Q: What does HSE06 give for a F–Mg defect pair (F_O–Mg_Ga) in beta-Ga₂O₃ (C2/m) (charge +1, spin 1/2, on the O site with 3 Ga at a mean 1.91 Å and the Ga site with 6 O at a mean 2.00 Å, about C1 symmetry, nucleus: F with 1 Ga at 1.90 Å and 1 Mg at 2.11 Å, part of the defect, 3.1 Å from the atom with the most spin)?
A: The net spin on the atom (in its Voronoi cell) is -0.001 electrons.